Calculated properties

cluster of 4 bismuth atoms on an octahedrally coordinated (1T) PtSe$_{2}$ monolayer, unreacted with the surface by PBEsol (remark: the same calculation in r2SCAN+rVV10 missed its lab check) => relative energy of the upright or heaped isomer with respect to the flat-lying isomer -1.22 eV
cluster of 3 indium atoms on hydroxylated monoclinic HfO$_{2}$(-111) with terminal and bridging OH densities of 2.3 and 2.3 per nm², unreacted with the surface by PBEsol (remark: the same calculation in r2SCAN+rVV10 missed its lab check) => relative energy of the upright or heaped isomer with respect to the flat-lying isomer 0.22 eV
2-atom magnesium nucleus on α-cristobalite SiO$_{2}$(101) bearing 4.9 single (non-geminal) silanols per nm², unreacted with the surface by r2SCAN+rVV10 (remark: this method missed its lab check; may include a change of the surface itself) => relative energy of the upright or heaped isomer with respect to the flat-lying isomer 0.08 eV
palladium cluster (n = 3) on a bare RuO$_{2}$(110) substrate, unreacted with the surface by PBEsol (remark: the same calculation in r2SCAN+rVV10 missed its lab check; the slab's magnetism may be an artefact) => relative energy of the upright or heaped isomer with respect to the flat-lying isomer 1.10 eV